DFT results

| compound | theory | remark | log10 of an upper limit on the rate constant (cm³ molecule⁻¹ s⁻¹) at 100 °C in the high-pressure limit | log10 of an upper limit on the rate constant (cm³ molecule⁻¹ s⁻¹) at 200 °C in the high-pressure limit | log10 of an upper limit on the rate constant (cm³ molecule⁻¹ s⁻¹) at 300 °C in the high-pressure limit | log10 of an upper limit on the rate constant (cm³ molecule⁻¹ s⁻¹) at 400 °C in the high-pressure limit |
|---|---|---|---|---|---|---|
| WCl4 + GeH3Cl abstraction channel of the gas-phase WCl5 + GeH3 reaction | collision theory for hard spheres 5 Å across | not checked against measurements; no saddle was found, and the real rate may be far lower; one step's saddle wasn't found in DFT | -9.6 | -9.5 | -9.5 | -9.4 |